Computed values

Crystal; Space group; System; Method; Result
CsYO2; R-3m; carriers: electrons; PBEsol, with HSE06's band energies; "acoustic phonon contribution to electron resistivity (to the nearest 5%) 0.0 %; DOS effective mass m*d of electrons with HSE06 band energies 1.18 m_0"
CsScO₂; P6₃/mmc, no. 194; carriers: electrons; PBEsol, with HSE06's band energies; "acoustic phonon contribution to electron resistivity (to the nearest 5%) 5 %; DOS effective mass m*d of electrons with HSE06 band energies 1.16 m_0"
CuBS₂; I4̄2d, no. 122; carriers: electrons; PBEsol, with HSE06's band energies; "acoustic phonon contribution to electron resistivity (to the nearest 5%) 30 %; DOS effective mass m*d of electrons with HSE06 band energies 0.43 m_0"
CsInO₂; R3̄m, no. 166; carriers: electrons; PBEsol, with HSE06's band energies; "acoustic phonon contribution to electron resistivity (to the nearest 5%) 0.0 %; DOS effective mass m*d of electrons with HSE06 band energies 0.30 m_0"
Mg₆SbPN₂; P4/mmm, no. 123; carriers: electrons; PBEsol, with HSE06's band energies; "acoustic phonon contribution to electron resistivity (to the nearest 5%) 0.0 %; DOS effective mass m*d of electrons with HSE06 band energies 0.47 m_0"
KNbSe2; P63/mmc; -; PBEsol, with HSE06's band energies; "acoustic phonon contribution to electron resistivity (to the nearest 5%) 5 %; μe ⊥ c (tetragonal, trigonal or hexagonal) 41 cm² V⁻¹ s⁻¹"